First-principles data

Within r2SCAN+U, Cs₂LiFe₃F₁₂ in R3̄m is found to have a valence-band hole effective mass within the ab plane of 2.9 m0 and a hole effective mass along c of 2.0 m0.

K₃VO₄ (tripotassium orthovanadate) in I4̄2m was studied in r2SCAN, where its valence-band hole effective mass within the ab plane equals 16 m0 and its hole effective mass along c equals 4.8 m0.

Na₃RuO₄ in C2/m was studied in r2SCAN, where its m_h at 3° to [100] equals 11 m0 and its hole mass along the b-axis equals 38 m0.

Within r2SCAN+rVV10, MgInF3 in C2/m is found to have a hole mass along the b-axis of 0.62 m0, a m* of holes at 3° from the normal to (100) of 3.9 m0 and a hole effective mass at 3 degrees from the crystallographic c direction of 5.8 m0.